Computed values

## O vacancy with 2 N in place of 2 O beside it near the interface of monoclinic HfO2(001) on amorphous SiO2, 0.2 Å from interface 1, on the monoclinic HfO2 side
r²SCAN results
remark: one site in one model; the defect moves or rebonds away from this site; includes a wider rearrangement of the stack; not checked against measurements
passivation reaction energy (negative if exothermic) exchanging atoms with N2 molecules and O2 molecules (Fermi level at mid-gap of monoclinic HfO2): 7.75 eV